r2SCAN run on Cs2NaCrI6 [P-3m1] finished: hole conductivity effective mass (directional harmonic mean) = 1.117 m_0, highest spin magnetic moment among all atomic sites = 3.220 μB
rev-vdW-DF2 run on Cr₂S₃Se [P3m1, no. 156], -0.5% isotropic strain within the (0001) plane finished: hole conductivity effective mass (directional harmonic mean) = 2.362 m_0, strain energy Es = 0.681 meV per atom, average in-plane stress (σxx + σyy)/2 (tensile > 0) = -1.202 GPa
r2SCAN run on Pb₂SeTe, two-dimensional (2D) nanosheet finished: hole conductivity effective mass (directional harmonic mean) = 0.239 m_0
PBEsol run on Sr3AsClBr2 [P4/mmm], -0.5% biaxial strain in the (001) plane finished: hole conductivity effective mass (directional harmonic mean) = 0.350 m_0, strain energy Es = 0.449 meV per atom, average in-plane stress (σxx + σyy)/2 (tensile > 0) = -0.467 GPa
rev-vdW-DF2 run on C₇H₈O₂Te [P1̄, no. 2], at 4 gigapascals finished: hole conductivity effective mass (directional harmonic mean) = 1.426 m_0
MVS run on HI3 [P21/m] (remark: doubtful) finished: hole conductivity effective mass (directional harmonic mean) = 1.317 m_0
rev-vdW-DF2 run on orthorhombic Sb₂S₃, +2.25% shear, axes [001] and [010] finished: hole conductivity effective mass (directional harmonic mean) = 0.915 m_0, strain energy Es = 1.198 meV per atom, τ = 0.713 GPa
PBEsol run on Mg2SiO4 [Cmc21] (remark: doubtful) finished: hole conductivity effective mass (directional harmonic mean) = 1.272 m_0
mBJ run on CaC2 [I4/mmm], +3% biaxial strain in the (001) plane (remark: doubtful) finished: hole conductivity effective mass (directional harmonic mean) = 1.193 m_0
TASK run on rock-salt NaF, +0.8% isotropic strain within the (001) plane finished: hole conductivity effective mass (directional harmonic mean) = 3.054 m_0
LDA run on Se₇O₆F₃₀ [R3̄, no. 148] (remark: doubtful) finished: hole conductivity effective mass (directional harmonic mean) = 9.001 m_0
r2SCAN run on Pb2HfTiO6 [P4/mmm] finished: hole conductivity effective mass (directional harmonic mean) = 0.467 m_0, median ħω of optical transitions = 6.197 eV
r2SCAN run on Ba₃SrPd₄Te₄ [C2, no. 5] (remark: doubtful) finished: hole conductivity effective mass (directional harmonic mean) = 0.255 m_0
PBEsol run on InGa4Al2As7 [R3m] (remark: doubtful: the gap is so narrow that the bands may be inverted) finished: hole conductivity effective mass (directional harmonic mean) = 0.114 m_0
MGGAC run on Mg₂Pb₂SnSe₅ [I4/mmm, no. 139] finished: hole conductivity effective mass (directional harmonic mean) = 0.142 m_0
r2SCAN+D3(BJ) run on C₁₀H₆Ga₂F₄N₄ [C2/m, no. 12] (remark: doubtful) finished: hole conductivity effective mass (directional harmonic mean) = 5.133 m_0